r²SCAN gives the (150) surface of YTcSi2 (Cmcm) a WF of 4.2 eV.